Computed values

Within HSE06, KZnMnCl₅ (space group No. 15) is found to have a max. abs. magnetic moment per Mn atom (within atomic spheres) of 4.43 μB.